GGA-PBE run on cubic sulfur (S) (space group #221), (0 0 1) facet, 5.1 Å film finished: DOS within ~0.2 eV of EF = 0.757 states/eV per atom
GGA-PBE run on C54 titanium digermanide(0 0 1) surface, 6.6 Å film finished: DOS within ~0.2 eV of EF = 1.047 states/eV per atom
DFT-LDA run on hexagonal N1 Re3(11-20) surface (space group #187), 8.4 Å film finished: DOS within ~0.2 eV of EF = 0.675 states/eV per atom
GGA-PBE run on orthorhombic C1 Hf1 N2 Ti2(0 1 0) surface (space group #71), 8.9 Å film finished: DOS within ~0.2 eV of EF = 0.322 states/eV per atom
r²SCAN run on D0a NbNi3(1 0 0) surface, 6.3 Å film finished: DOS within ~0.2 eV of EF = 0.451 states/eV per atom
GGA-PBEsol run on PtNi2CuAl6 (space group P3m1), (11-20) surface, 8.2 Å film finished: DOS within ~0.2 eV of EF = 0.394 states/eV per atom
DFT-LDA run on HfSTe (space group P3m1), sheet, 3 layers finished: DOS within ~0.2 eV of EF = 0.241 states/eV per atom
GGA-PBE run on anti-NiAs-type niobium nitride(11-20) surface, 10.4 Å film finished: DOS within ~0.2 eV of EF = 0.409 states/eV per atom
GGA-PBE run on monoclinic Al4 Cu3(1 0 0) surface (space group #12), 17.4 Å film finished: DOS within ~0.2 eV of EF = 0.350 states/eV per atom
DFT-LDA run on hexagonal Mg1 Tl1 Y1(10-10) surface (space group #189), 19.6 Å film finished: DOS within ~0.2 eV of EF = 0.498 states/eV per atom
revPBE run on CoAg (space group R-3m), (11-20) surface, 8.1 Å film finished: DOS within ~0.2 eV of EF = 1.111 states/eV per atom, spin polarization around the Fermi energy = -67.53 %, maximum local spin moment = 1.917 μB
r²SCAN run on hexagonal C2 Hf1 Nb1 (space group #187) finished: DOS within ~0.2 eV of EF = 0.500 states/eV per atom, average Fermi velocity = 4.427 10⁵ m/s